Computed values

## Cu(111) (clean) vs. a-SiO2 (4.1 OH nm⁻²), initial uptake of (cyclopentadienyl)tris(dimethylamido)hafnium after the inhibitor 3-hexyne (100 Pa; a full layer wherever it stays), precursor at 10 Pa
transition-state theory on rev-vdW-DF2//r2SCAN+rVV10 (no better than guessing on published processes) results
remark: this method missed its lab check on sticking probabilities; first steps on ideal surfaces, not a film's selectivity; one patch of a glass that a learned potential made; the slab has a lower form; this approach missed its lab check on selectivity; uptake on Cu(111) is rough
log10 of the relative uptake rate on Cu(111) versus SiO2 at 150 °C: -1.6
log10 of the relative uptake rate on Cu(111) versus SiO2 at 250 °C: -15.8
log10 of the relative uptake rate on Cu(111) versus SiO2 at 350 °C: -3.1